DFT results

Compound & Symmetry & Case & Method & Result \\
\hline
Zr$_{2}$NbIn & - & (110)-oriented slab, about 12 Å thick, with Al for the outermost In & HSE06 & density of electronic states g(E) within roughly 0.2 eV on either side of the Fermi level 0.863 states/eV per atom \\
Ta$_{4}$Mo$_{3}$(11$\bar{2}$0) & #160 & 6.8 Å film & r2SCAN & density of electronic states g(E) within roughly 0.2 eV on either side of the Fermi level 0.977 states/eV per atom \\
MnHgSe$_{2}$(11$\bar{2}$0) & #166 & 10.0 Å film & PBEsol & density of electronic states g(E) within roughly 0.2 eV on either side of the Fermi level 0.466 states/eV per atom; DOS spin polarization near E$_{F}$ 22.08 %; maximum site-projected spin moment 2.645 μB \\
Mn$_{3}$Ge$_{2}$ & #166 & - & PBEsol & density of electronic states g(E) within roughly 0.2 eV on either side of the Fermi level 0.952 states/eV per atom; DOS spin polarization near E$_{F}$ 69.86 %; Voigt–Reuss–Hill shear modulus 71.99 GPa; Young's modulus E in the Hill approximation 190.5 GPa; elastic stiffness constant C$_{11}$ 296.3 GPa; elastic stiffness constant C$_{12}$ 176.4 GPa \\